First-principles data

DFT (PBEsol) gives the band of the torsion of NH2 bonded to Hf (2 modes per cell) at the reacting site after the step N-H* + N-Hf(NH2)3* → (N)2Hf(NH2)2* + NH3 (earlier: HfCl4 binds at N-H and loses Cl as HCl, then NH3 replaces the grafted group's Cl with NH2, releasing HCl (three times)) on β-Si3N4(0001) with 6.0 NH2 and 6.0 NH per nm² (1.5 nm² cell) (remark: not checked against measurements; the product may have lower forms; less sure, as it couples to atoms that were held) an infrared intensity (per cell, field normal to the surface) of 0.8 km/mol.

rev-vdW-DF2 gives the band of the Hf-H stretch of HfH bonded to two Cl and two O (one mode per cell) at the reacting site after the step O-HfCl3* + H2 → O-HfHCl2* + HCl (earlier: HfCl4 binds at O-H and loses Cl as HCl) on α-cristobalite SiO₂(101) with a single-silanol density of 4.9 nm⁻² (1.6 nm² cell) (remark: not checked against measurements; the product may have lower forms) an infrared intensity (per cell, field normal to the surface) of 1.2 km/mol.

rev-vdW-DF2 predicts that the band of the antisymmetric Al-O stretch of O bonded to three Al and Hf (mixed with the motion of the slab's own bonds; one mode per cell) at the reacting site after the step O-H* + HfCl4 → O-HfCl3* + HCl on a-Al₂O₃ (7.2 OH/nm²) (1.1 nm² cell) (remark: not checked against measurements; one small patch, and a learned potential made the glass; other bonds also changed, which the equation doesn't show; the product may have lower forms) has an infrared intensity (per cell, field normal to the surface) of 13 km/mol.

r2SCAN+rVV10 predicts that the band of the symmetric C-H stretch of CH2 bonded to C and Ir (one mode per cell) at the reacting site after the step Ru(EtCp)2 → C14H17Ru* + H* (Ru(EtCp)2 dissociates at a C-H bond of an ethyl's CH3) on O/Ir(111) at θ = 1/4 ML, fcc hollow sites, (2×2) (1.0 nm² cell) (remark: not checked against measurements; the product may have lower forms) has an infrared intensity (per cell, field normal to the surface) of 0.4 km/mol.

DFT (PBEsol) gives the band of the umbrella of CH3 bonded to Al (one mode per cell) at the reacting site after the step AlMe2* → AlMe* + Me* (earlier: AlMe3 monomer dissociates at its bond to Me) on amorphous InGaZnO₄ with no adsorbates (1.2 nm² cell) (remark: not checked against measurements; one small patch, and a learned potential made the glass; the product may have lower forms; rough, from few k-points) an infrared intensity (per cell, summed over both in-plane directions) of 2.4 km/mol.

DFT (PBEsol) gives the band of the bend of OH bonded to two Hf (the lower in wavenumber of 2 such; one mode per cell) at the reacting site before the step OH* + MeSO3H → O3SMe* + H2O on hydroxylated (1̄11) face of monoclinic-phase HfO₂ with singly coordinated OH at 2.3 nm⁻² and bridging OH at 2.3 nm⁻² (1.3 nm² cell) (remark: not checked against measurements; rough, from few k-points) an infrared intensity (per cell, summed over both in-plane directions) of 150 km/mol.

DFT (PBEsol) gives the band of the skeletal bend at CH bonded to two C and Hf (the lower in wavenumber of 2 such; 2 modes per cell) at the reacting site after the step HfCp(NMe2)3 → Hf(C5H5)(NMe2)2* + NMe2* on bare Si(100), with buckled dimers (p(2×2)) (1.2 nm² cell) (remark: not checked against measurements; the product may have lower forms) an infrared intensity (per cell, field normal to the surface) of 0.0 km/mol.

DFT (PBEsol) predicts that the band of the bend of CH bonded to two C and Mo (the lower in wavenumber of 2 such; one mode per cell) at the reacting site before the step C5H5* → C5H4* + H* (earlier: Cp is adsorbed alone) on bare Mo(110) (1.1 nm² cell) (remark: not checked against measurements) has an infrared intensity (per cell, field normal to the surface) of 7.1 km/mol.